Calculated properties

[PBE0-D3(BJ)//ωB97X-D3(BJ)] gas-phase dissociative electron attachment e⁻ + GeH3(iBu) → GeH2(iBu)⁻ + H (remark: not checked against measurements): thermochemical threshold energy at 0 K = 2.02 eV
[r2SCAN+rVV10//rev-vdW-DF2] scission of surface-bound MoO(OH)Cl2 into surface-bound MoOCl2 and OH on Mo(321) (remark: the same calculation in rev-vdW-DF2 missed its lab check; further bonds break past the saddle): activation barrier from the adsorbed reactant = 0.47 eV
[r2SCAN+rVV10//rev-vdW-DF2] SiCl4(ads) → SiCl3(ads) + Cl(ads) on the Rh(111) surface (remark: the same calculation in rev-vdW-DF2 missed its lab check; the saddle is mainly another motion than the bond's breaking; the slab's lower magnetic state isn't used): activation barrier from the adsorbed reactant = 0.25 eV, energy of the transition state relative to the gas-phase reactant = -0.54 eV
[DD-PBE0] H interstitial in amorphous In-Ga-Zn-O (In:Ga:Zn = 4:2:3), 168-atom sample no. 5, Fermi level at the conduction band minimum, against ½H2 (remark: a learned potential made the glass; not checked against measurements): formation energy at the most stable site (charge +1) = -0.98 eV, formation energy at the most stable site (charge -1, counting only the hydride at -1) = 0.53 eV
[ωB97M-V//ωB97X-D3(BJ)] dissociative electron attachment to gas-phase CFCl yielding CCl⁻ + F (remark: not checked against measurements): thermochemical threshold energy at 0 K = 3.86 eV
[r2SCAN + Boltzmann transport with a constant mean free path] fluorite-type PtAl2, r2SCAN structure (remark: this method missed its lab check): apparent carrier density from the size of the mean Hall coefficient at 295 K = 12.0 ×10²² cm⁻³, Hall mobility at 295 K per nm of mean free path = 0.633 cm²/(V s)
[LAK on r2SCAN geometries] a-In–Ga–Zn–O with cation ratio In:Ga:Zn = 2:2:1, Ga atom (bonded to 4 O; 3.39 Å from the defect) at interstitial H (charge -1; as H on metal; nearest metals In at 1.7 Å, In at 3.1 Å, In at 3.2 Å, Ga at 3.4 Å and Ga at 3.5 Å) (remark: such values missed their lab check; a learned potential made the glass; usually not the lowest form at this charge; includes a lasting rearrangement of the glass; the sign means little, as η is near 1): quadrupole coupling C_Q of ⁷¹Ga = 18.2 MHz
[B3LYP-D4/C-PCM with no outer waters] [TiO(H3SiO4)(OH)2]⁻(aq), tetrahedral, singlet, ligand bound by 1 O, protonated at O ×3; ligand, in any protonation state: silicate: highest harmonic wavenumber = 3814 cm-1
[DD-PBE0 on HSE06 geometries] m-HfO2, (F_O + C_O) complex, charge 0, spin 1/2, on the O site with 4 Hf at a mean 2.20 Å and the O site with 3 Hf at a mean 2.08 Å, about C1 symmetry, nucleus: F with 3 Hf at 2.10 to 2.34 Å, part of the defect, 2.63 Å from the atom with the most spin (remark: this charge is never the stable one): isotropic ¹⁹F hyperfine coupling a = -7.54 MHz, axial ¹⁹F hyperfine coupling b (A∥ = a + 2b) = 5.09 MHz, net spin on the atom (in its Voronoi cell) = 0.001 electrons
[HSE06 on r2SCAN+rVV10 geometries] a (100) superlattice of rutile TiO2 and SnO2, 2 and 1 cation planes in turn, stress-free (remark: not checked against measurements; the rutile cell can't hold a distortion that may lower it): energy relative to 0.667 rutile TiO2 + 0.333 rutile SnO2 = 53.6 meV per formula unit
[HSE06 on r2SCAN geometries] Ru interstitial in a-Si4O5N2, mean over cells' lowest sites (remark: not checked against measurements; a learned potential made the glass; inside a band): transition level above valence band (+3/+2) = -0.12 eV
[r2SCAN+rVV10] HBr adsorbed on θ-TaN(0001) terminated by a complete layer of NH at the sites of the next N, coverage 1.12 per nm², intact (remark: an idealized termination; at best metastable, as a reacted form is lower in r2SCAN+rVV10): deformation energy of the surface = 0.07 eV, deformation energy of the adsorbate = 0.03 eV, interaction energy of the deformed adsorbate and surface = -0.51 eV, nonlocal dispersion term of the adsorption energy = -0.17 eV, zero-point energy change on adsorption = 0.03 eV, highest harmonic wavenumber of the adsorbate = 2095 cm-1
[RPBE//r2SCAN+rVV10] iridium (111) surface, bare before adsorption, with 7.9 × 10¹⁴ F atoms/cm² adsorbed, removal of one surface atom as IrF4(g), 0.76 nm² cell (remark: not checked against measurements; an upper bound): removal energy (at the easiest site found, with any ligands taken from the surface) = 3.03 eV
[CCSD(T)//ωB97X-D3(BJ)] the gas-phase dissociative electron attachment e⁻ + HfCl2(NMe2) → HfCl2⁻ + NMe2 (remark: not checked against measurements): thermochemical threshold energy at 0 K = 2.76 eV
[rev-vdW-DF2] SiBr3N(CH3)2/TiSi(210) adsorption system (Si-terminated surface, crystal axes chosen so that b < c < a): shortest bond from adsorbate Br to surface Ti = 2.76 Å, longest C-N bond length within the adsorbate = 1.46 Å, N-Si bond length within the adsorbate = 1.70 Å, longest Si-Br bond length within the adsorbate = 2.30 Å
[GGA-PBEsol] interstitial N at the coincidence interface of B20 CoSi(001) with TiN(001), one solute atom per 0.77 nm², matched at 4:9 surface cells, rotated by 0°, TiN strained by -2.4% and -2.4% (remark: the same calculation in r2SCAN missed its lab check; an idealized interface, with no sites tried inside the TiN; the interface was relaxed in a higher electronic state): Rice-Wang change in the work of separation per solute atom (negative if embrittling) (solute on the CoSi fracture surface) = 0.33 eV
[r2SCAN ΔSCF on HSE06 geometries] polar-face SiO2/4H-SiC interface model 3, Si atom (bonded to 1 F at 1.60 Å and 3 C at 1.87 to 1.89 Å; bonded to the added F; 0.7 Å into the 4H-SiC from the interface at the Si face (0001) of 4H-SiC) at a Si dangling bond (backed by three C) with added F (charge 0; 0.1 Å into the amorphous SiO2 from the interface at the Si face (0001) of 4H-SiC) in a stack (remark: atoms' shifts narrowly missed their lab check; one small model of the interface; the frozen core made Si's shifts 12% too large in test molecules): core-level Si 2p binding-energy shift (relative to the mean line inside the 4H-SiC without the defect) = 0.82 eV
[DD-PBE0 on HSE06 geometries] zinc-blende SiGe, Fe_i, an ordered alloy, charge 0, spin 1, about Td symmetry, nucleus: Ge with 4 Si at 2.39 to 2.42 Å and 1 Fe at 2.80 Å, 2.8 Å from the atom with the most spin, mean of 6 alike: net spin on the atom (in its Voronoi cell) = -0.022 electrons
[RPBE//rev-vdW-DF2] reaction CCHCHCHC* → CHCHCHC* + C* on Si-terminated hexagonal MoSi2(10-11) (remark: the saddle has no imaginary mode on a rigid slab; the surface itself rearranges; the barrier may be too low, as DFT didn't follow the whole path): activation barrier from the adsorbed reactant = 2.10 eV
[transition-state theory on rev-vdW-DF2//r2SCAN+rVV10] clean Cu(111), reaction [C2H4S]H* + RuO4 → [C2H4S]ORuO2(OH)* at a full inhibitor layer of ethanethiol (bound by EtSH → C2H5S* + ½ H2; 6.1 per nm²), 1.48 nm² cell, gas at 10 Pa (remark: not checked against measurements; a product has no bond to the surface, and might desorb; each molecule is taken to wait as the bound ion; other bonds change too; with estimated vibrations): log10 of the reverse rate constant in s⁻¹ (250 °C) = -2.0
[r2SCAN+rVV10] YF3(010), reaction Y(acac)* + F* + Hacac(g) → Y(acac)2* + HF(g) at a top Y atom (originally bonded to 8 F), 1.66 nm² cell (remark: not checked against measurements; a state may be metastable): reaction energy of the ligand's uptake = 0.08 eV
[GGA-PBEsol] diffusion of the Al self-interstitial along the coincidence interface of Al-terminated θ-CuAl2(001) with O-terminated α-quartz SiO2(0001), matched at 3:5 surface cells, rotated by 15°, SiO2 strained by 3.5% and -0.4% (remark: the same calculation in r2SCAN missed its lab check; an idealized interface; may depend on the cell's width): migration barrier (along [010]) = 1.00 eV, migration barrier (along [-100]) = 1.00 eV
[a collision-limit estimate on CCSD(T)//PBE0-D3(BJ)] gas-phase reaction SeMe(NHtBu) → SeMe + NHtBu (remark: not checked against measurements): log10 of an upper bound on the high-pressure rate constant in s⁻¹ (200 °C) = -6.2, log10 of an upper bound on the high-pressure rate constant in s⁻¹ (300 °C) = -1.8, log10 of an upper bound on the high-pressure rate constant in s⁻¹ (400 °C) = 1.3
[GGA-PBEsol] TiO2 in the rutile structure with Al on 2 of the Ti sites and 1 O site left vacant in 12 formula units, lowest arrangement found, stress-free, space group Pm, the ideal rutile cell's axes a ≤ b (remark: the same calculation in PBEsol on the r2SCAN+rVV10 structure missed its lab check): optical permittivity along a = 6.08, optical permittivity along b = 6.08, optical permittivity along c = 7.30